First-principles data

the mean of r²SCAN and BEEF-vdW predicts that O₂ on the osmium (0001) surface at an oxygen coverage of 3/8 monolayer (oxygen placed next to the pair) (remark: may be unconverged) has a work function before O2 arrives of 5.70 eV.